Computed values

Q: What does VASP (PBE) give for Tl in the Cu matrix at 325 °C?
A: The solute-vacancy binding energy is 0.387 eV, the exchange barrier is 0.159 eV, the solute's relaxation volume is 13.7 Å³ and the log10 of the solute's D in cm²/s is -14.32.

Q: What does PBEsol give for Sb in the Cu matrix at −1.5 GPa and a temperature of 360 °C (remark: positive pressure is hydrostatic tension)?
A: The solute-vacancy binding energy is 0.483 eV and the attempt frequency is 3.22 THz.

Q: What does our DFT code (LDA) give for Sb in the Ag matrix at +1 GPa and a temperature of 350 °C (remark: positive pressure is hydrostatic tension)?
A: The solute-vacancy binding energy is 0.381 eV, the exchange barrier is 0.529 eV and the log10 of the solute's D in cm²/s is -14.26.

Q: What does VASP (PBE) give for Pb in Cu at 800 °C and −0.8 GPa (remark: positive pressure is hydrostatic tension)?
A: The solute-vacancy binding energy is 0.578 eV, the exchange barrier is 0.136 eV, the solute's relaxation volume is 15.7 Å³ and the log10 of the solute's D in cm²/s is -8.323.